When trigonal ZrW₂CrMo₂N₆ (#149) is calculated with DFT-r2SCAN (remark: doubtful: it includes the strain energy of another functional's geometry), the excess enthalpy over a mechanical mixture of P312 ZrW₂Mo₃N₆ and P312 ZrW₂Cr₃N₆ is 54.31 meV/atom.
When trigonal ZrW₂Cr₂MoN₆ (#149) is calculated with MS-PBEl (remark: doubtful: the cell and its end members may not have kept one structure), the excess enthalpy over a mechanical mixture of P312 ZrW₂Mo₃N₆ and P312 ZrW₂Cr₃N₆ is 49.92 meV/atom.